* YAu3Si2 (space group C2/m, no. 12): r²SCAN width of hyperbolic range 0.00 eV, mean interband ε2 from 800 to 2500 nm 36
* NaYP4O12 (space group P2_1/c, no. 14): r²SCAN mean Bader charge (Na) 0.91 e, mean Bader charge (Y) 2.42 e, mean Bader charge (P) 3.88 e, mean Bader charge (O) -1.57 e
* Na3Ag3CoCl8 (space group R-3m, no. 166): r²SCAN+U mean spins with what they induce (Co) 3 μB
* Tl2UO2S2 (space group C2/m, no. 12): r²SCAN+rVV10 nearest neighbours (U–O) 1.82 Å, nearest neighbours (U–S) 2.72 Å, nearest neighbours (Tl–O) 2.84 Å
* Ca2RuSn2 (space group C2/m, no. 12): r²SCAN unscreened plasma energy of free electrons 2.38 eV, least unscreened plasma energy over polarisations 1.75 eV, lowest plasmon 13.44 eV, sunlight absorbed by an opaque piece 51 %, daylight through a 10 nm film 33 %, width of hyperbolic range 0.00 eV
* K3H2Br3 (space group C2/m, no. 12): r²SCAN+rVV10 electrons per atom (filled shells, K 3p) 6.0, band centre from the valence band top (filled shells, K 3p) -11.57 eV, electrons per atom (filled shells, H 1s) 1.0, band centre from the valence band top (filled shells, H 1s) -4.95 eV, electrons per atom (filled shells, Br 4p) 5.8, band centre from the valence band top (filled shells, Br 4p) -0.47 eV
* K2TeO4 (space group Fddd): r²SCAN energy above hull 35 meV/atom, cohesive energy 3.71 eV/atom, density 3.20 g/cm³, formation energy with spin-orbit coupling -1.515 eV/atom
* La3Ni2RhSn3 (space group P-62m, no. 189): r²SCAN resistivity times mean free path along worst axis 39.3 ×10⁻¹⁶ Ω m²
* Ba2LaRh (space group R3m, no. 160): r²SCAN nearest neighbours (La–Rh) 2.81 Å, nearest neighbours (Ba–Rh) 3.18 Å, nearest neighbours (Ba–Ba) 4.33 Å
* Co2CrGe Heusler alloy: r²SCAN elastic constant (C11) 289 GPa, elastic constant (C12) 189 GPa, elastic constant (C44) 155 GPa
* YO(NO3) (space group Aem2): r²SCAN+rVV10 mean Bader charge (Y) 2.26 e, mean Bader charge (N) 0.92 e, mean Bader charge (O) -0.79 e
* BaIrSb (space group P2_13, no. 198): r²SCAN+rVV10 plasma frequency 2.41 eV, rms Fermi velocity 5.27 ×10⁵ m/s, resistivity times mean free path 45.1 ×10⁻¹⁶ Ω m²
* C6H5N2O6Rb (space group P2_1/c, no. 14): r²SCAN+rVV10 electron mass (along b) 8.8 m_e, electron mass (at 25° from [10−1]) 13 m_e, electron mass (at 11° from [101]) 24 m_e
* ZrRhPtGa (space group I-4m2): r²SCAN electrons per atom (filled shells, Zr 4d) 3.0, band centre from the Fermi level (filled shells, Zr 4d) -3.52 eV, electrons per atom (filled shells, Rh 4d) 8.3, band centre from the Fermi level (filled shells, Rh 4d) -3.06 eV, electrons per atom (filled shells, Pt 5d) 8.9, band centre from the Fermi level (filled shells, Pt 5d) -4.37 eV
* C8H6EuNO8 (space group P-1, no. 2): r²SCAN+rVV10 mean Bader charge (N) -0.74 e, mean Bader charge (H) 0.32 e, mean Bader charge (Eu) 2.22 e, mean Bader charge (C) 0.77 e, mean Bader charge (O) -1.19 e
* Hf2MoAl (space group P4/mmm, no. 123): r²SCAN formation energy -0.29 eV/atom
* SrPtIn (space group P2_1/m, no. 11): r²SCAN volume 24.5 Å³/atom
* YCoC (space group P42/mmc): r²SCAN (remark: metallic, and in good metals electrons carry most of the heat) bulk over shear modulus 1.99, longitudinal sound speed 6.26 km/s, transverse sound speed 3.43 km/s, mean sound speed 3.83 km/s, Debye temperature 459 K, minimum lattice thermal conductivity 1.2 W/(m K)
* Rh6IrCu (space group C2/m, no. 12): r²SCAN width of hyperbolic range 0.00 eV, mean interband ε2 from 800 to 2500 nm 136
* Hf2Ni2Cu (space group Immm): r²SCAN unscreened plasma energy of free electrons 4.28 eV, least unscreened plasma energy over polarisations 2.85 eV, lowest plasmon 15.33 eV, plasmonic quality −ε1/ε2 at 633 nm 0.15, sunlight absorbed by an opaque piece 40 %, daylight through a 10 nm film 23 %
* Mg3VCl8 (space group R-3m, no. 166): r²SCAN+U+rVV10 field gradient Vzz (Mg) 0.24 ×10²¹ V/m², field gradient's asymmetry (Mg) 0.12, quadrupole coupling size (Mg) 1.16 MHz, highest NQR line (Mg) 0.347 MHz, field gradient Vzz (V) 0.186 ×10²¹ V/m², field gradient's asymmetry (V) 0.02
* Sc2MgRh3 (space group P4/mmm): r²SCAN states at the Fermi level 0.31 per eV per atom
* NaAmW2O8 (space group I-4, no. 82): HSE computed least direct gap 3.59 eV
* Sc4Ga3Ge (space group Pmm2, no. 25): r²SCAN (remark: metallic, and in good metals electrons carry most of the heat) bulk over shear modulus 1.54, longitudinal sound speed 5.78 km/s, transverse sound speed 3.40 km/s, mean sound speed 3.77 km/s, Debye temperature 416 K, minimum lattice thermal conductivity 0.96 W/(m K)